{"compound": "RbLaSn2O6", "space_group": "P4/mmm", "method": "GGA-PBEsol", "remark": "doubtful", "orientationally averaged effective hole mass (harmonic average) [m_0]": 1.971}
{"compound": "TiHfSi2O8", "space_group": "Immm, #71", "method": "GGA-PBE", "lowest zone-center optical phonon frequency (negative if imaginary) [1/cm]": 74.13}
{"compound": "GeSi5", "space_group": "P3m1, #156", "method": "PET-MAD-S 1.6 (machine-learned potential)", "ΔH_f [eV per atom]": 0.00}
{"compound": "TiF", "space_group": "F-43m, #216", "system": "at 10 GPa", "method": "r2SCAN meta-GGA", "computed bandgap [eV]": 0.00}
{"compound": "HfTa2Nb2Ge5", "space_group": "R3m", "method": "r2SCAN meta-GGA", "ΔH_f [eV per atom]": -0.17}
{"compound": "CuMgPI", "space_group": "P4/mmm, #123", "method": "PET-OMat-S (machine-learned potential)", "remark": "doubtful: the cell is unstable against strain in DFT", "elastic stiffness coefficient c44 [GPa]": 22.24, "polycrystalline Poisson's ratio ν (Hill average)": 0.393}
{"compound": "Ni6Si2Ge", "space_group": "P-6, #174", "method": "PET-OMat-S (machine-learned potential)", "elastic stiffness coefficient c44 [GPa]": 103.1}
{"compound": "Hf6ZrC4N3", "space_group": "R3m", "method": "PET-OMat-S (machine-learned potential)", "bulk modulus B_0 [GPa]": 238}